Computed values

1. GaAl2B2P5 [R3m]: CAM-B3LYP calculated Eg^dir 4.531 eV
2. HfIr [Pmma]: r2SCAN (remark: without LO-TO splitting) highest phonon wavenumber at q = 0 (without LO–TO splitting) 162 cm^-1
3. Sc3In3GaN7 [R3m]: r2SCAN unit-cell parameter a 3.208 Å, unit-cell edge length c 54.80 Å, mass per unit volume 6.601 g/cm^3, mean nearest-neighbour (NN) spacing 2.249 Å
4. Ti2RhAl3 [P3m1]: PET-OMAD-S (machine-learned potential) (remark: without LO-TO splitting) highest phonon wavenumber at q = 0 (without LO–TO splitting) 374 cm^-1
5. MgHf2Pt2 [Immm]: AM05 formation enthalpy -0.76 eV/atom
6. CrMoSi4C6 [P3m1]: MACE-MPA-0 (machine-learned potential) bulk modulus K 165 GPa
7. La2OTeS [Ima2]: r²SCAN+D3(BJ) hole effective mass (harmonic mean over directions) 0.557 mₑ
8. 6H-silicon carbide [P63mc], ε_biax = +1.6% in the (0001) plane: r2SCAN unit-cell parameter a 3.127 Å, unit-cell edge length c 15.06 Å, mass per unit volume 3.132 g/cm^3, mean nearest-neighbour (NN) spacing 1.892 Å, shortest center-to-vertex distance in the C coordination polyhedron 1.890 Å, longest C–X distance (X = first-shell neighbor) 1.910 Å; vs experiment: unstrained SiC (6H, P63mc): a = 3.081, c = 15.11 Å (ceramic, X-ray diffraction), density 3210 kg/m³, or 3.21 g/cm³ (300 K)
9. ZnIr2Sn2 [P-3m1]: HSE06 bulk modulus K 163 GPa
10. aluminum diboride [P6/mmm]: mBEEF DOS within ~0.4 eV of EF 0.121 states/eV per atom
11. NaFeO6Br [P312]: PBEsol (remark: doubtful: two programs disagree under PBEsol) lowest optical phonon frequency at Γ (imaginary shown as negative) 89.34 cm^-1
12. α-Bi2SeO5 [Aem2]: rVV10 (remark: without LO-TO splitting) highest phonon wavenumber at q = 0 (without LO–TO splitting) 744 cm^-1
13. wurtzite-kesterite silver zinc tin sulfide, ε_biax = +1.5% in the (001) plane: N12 average volume per atom 22.9 Å³ per atom
14. Fe5Ga [C2/m], uniaxially strained by +2.4% along [010]: LDA DOS within ~0.2 eV of EF 0.614 states/eV per atom, spin polarization around the Fermi energy 0.76 %, highest spin magnetic moment among all atomic sites 2.325 μB
15. Sr2MnHgO2Se2 [Cm]: HSE06 calculated VBM–CBM gap 1.92 eV
16. layered LiMoO2 [R-3m]: HSE12s calculated VBM–CBM gap 0.00 eV